{"compound": "amorphous Ta2O5", "system": "reaction Ta-O + HF → Ta-F + H-O of one molecule with one Ta-O bond, lowest found in a search over such bonds", "method": "r²SCAN+rVV10", "remark": "this method missed its lab check on reaction energies; a learned potential made the glass; the search is unsure in glasses with a metal; the attacked bond doesn't fully break", "overall reaction energy from the free gas molecule and guest-free glass to the product (negative if downhill) [eV]": -1.42}
{"compound": "NbPtSi", "space_group": "Pnma, orthorhombic", "system": "r2SCAN structure, axes b < a < c", "method": "DFT (PBEsol)", "(ρ₀λ)_a, constant mean free path [×10⁻¹⁶ Ω m²]": 24.9, "product of bulk resistivity and electron mean free path for current along b, with constant mean free path [×10⁻¹⁶ Ω m²]": 18.0, "resistivity–mean free path product for transport along c, constant-λ approximation [×10⁻¹⁶ Ω m²]": 17.9, "resistivity-mean free path product ρλ in the constant-λ approximation (from the orientationally averaged conductivity) [×10⁻¹⁶ Ω m²]": 19.8}
{"compound": "tetragonal P42/nmc ZrO2 with Ce substituting 12.5% of the cations", "system": "clamped to the polar phase's (001) plane at -2% biaxial strain, in its own lowest orientation, one quasi-random Zr28Ce4O64 cell", "method": "r2SCAN meta-GGA", "remark": "not checked against measurements", "shortest lattice parameter of the pseudocubic cell [Å]": 5.021, "bpc (apc ≤ bpc ≤ cpc) [Å]": 5.217, "longest pseudocubic lattice constant [Å]": 5.277}
{"compound": "isolated system of one neutral oxygen atom and one neutral chlorine atom", "system": "lowest electronic state found, relative to the separate atoms", "method": "scalar-relativistic PBE0", "remark": "not checked against measurements", "V(r = 0.8 Å) [eV]": 68.14, "V(r = 0.9 Å) [eV]": 35.47, "V(r = 1 Å) [eV]": 17.27, "V(r = 1.1 Å) [eV]": 7.228, "V(r = 1.2 Å) [eV]": 1.796, "V(r = 1.3 Å) [eV]": -1.021}
{"compound": "GeIrLu", "space_group": "Pnma, orthorhombic", "system": "r2SCAN structure, axes b < a < c", "method": "r2SCAN meta-GGA", "(ρ₀λ)_a, constant mean free path [×10⁻¹⁶ Ω m²]": 44.7, "product of bulk resistivity and electron mean free path for current along b, with constant mean free path [×10⁻¹⁶ Ω m²]": 27.7, "resistivity–mean free path product for transport along c, constant-λ approximation [×10⁻¹⁶ Ω m²]": 33.1, "resistivity-mean free path product ρλ in the constant-λ approximation (from the orientationally averaged conductivity) [×10⁻¹⁶ Ω m²]": 33.8}
{"compound": "a-SiO2 (4.1 OH/nm²)", "system": "tetrakis(dimethylamido)hafnium adsorbed on a full inhibitor layer of trimethoxy(propyl)silane (bound by Si(nPr)(OMe)3 + H* → SiC5H13O2* + CH4O; 2.8 per nm²), 1.45 nm² cell, gas at 10 Pa", "method": "transition-state theory on HSE06-D3(BJ)//r²SCAN+rVV10", "remark": "not checked against measurements; one patch of a glass that a learned potential made; the slab has a lower form; with estimated vibrations", "log10 of the equilibrium fractional coverage by the intact molecule at 250 °C, ignoring reactions": -9.1}
{"compound": "substrate-free ZrO2 film 6 cation layers thick, cut parallel to the (001) plane of the monoclinic P21/c crystal", "system": "with 1 HF taken up on each face per 27 Å² cell", "method": "r²SCAN+rVV10", "remark": "not checked against measurements", "out-of-plane distance between metal-ion layers 1 and 2, numbered from each free surface and averaged over the two [Å]": 2.640, "out-of-plane distance between metal-ion layers 2 and 3, numbered from each free surface and averaged over the two [Å]": 2.627, "out-of-plane distance between metal-ion layers 3 and 4, numbered from each free surface and averaged over the two [Å]": 2.629}
{"compound": "amorphous oxide of Ga and Zn in the atomic ratio 2:1", "system": "O atom (neighbours Ga at 1.84 Å (which has 5 O), Ga at 1.84 Å (3 O), Zn at 2.00 Å (4 O); 2.93 Å from the defect) at an O vacancy (charge +1; the missing O was bonded to 2 Ga and 1 Zn; nearest metals Ga at 1.4 Å, Ga at 1.8 Å, Zn at 2.6 Å, Ga at 3.5 Å and Zn at 3.6 Å)", "method": "LAK on r²SCAN geometries", "remark": "not checked against measurements; a learned potential made the glass; this form is never the stable one in HSE06", "one-third of the trace of the ¹⁷O hyperfine tensor [MHz]": -59.4, "smallest-magnitude principal component of the oxygen-17 hyperfine interaction [MHz]": -49.2, "intermediate-magnitude ¹⁷O A-tensor principal component [MHz]": -49.8, "principal value of A(¹⁷O) with the largest magnitude [MHz]": -79.2}
{"compound": "regular O atom near the a-Al2O3/a-InGa3Zn2O8 interface", "system": "2.4 Å into the amorphous InGa3Zn2O8 from interface 1, total charge +1, reaction: O-H → H on another O, sought towards the channel's middle", "method": "r2SCAN meta-GGA", "remark": "one path at one site in one model; the start is hardly a minimum; not checked against measurements", "ΔE‡ (forward) [eV]": 0.02, "reaction energy (negative = exothermic) [eV]": -0.14}
{"compound": "isolated system of one neutral selenium atom and one neutral silver atom", "system": "lowest electronic state found, relative to the separate atoms", "method": "scalar-relativistic LDA", "remark": "not checked against measurements", "V(r = 2.2 Å) [eV]": -2.827}
{"compound": "a free-standing (001) film of 6 cation layers cut from monoclinic (P21/c) HfO2", "system": "bare", "method": "r²SCAN+rVV10", "remark": "not checked against measurements", "mean cation Bader charge QB in cation layer 1 from the surface, averaged over the upper and lower faces [e]": 2.59, "mean cation Bader charge QB in cation layer 2 from the surface, averaged over the upper and lower faces [e]": 2.65, "mean cation Bader charge QB in cation layer 3 from the surface, averaged over the upper and lower faces [e]": 2.65}
{"compound": "loss of one O atom from adsorbed CH3NCH(O)O to the Cu(111) surface, leaving CH3NCHO* and O*", "method": "optB88-vdW//rev-vdW-DF2", "remark": "the same calculation in rev-vdW-DF2 missed its lab check", "Ea from the adsorbed reactant [eV]": 0.16}